Computed values

## Zr2Si [I4/mcm]
r2SCAN results
permittivity at 633 nm (ε1): 1.9
permittivity at 633 nm (ε2): 20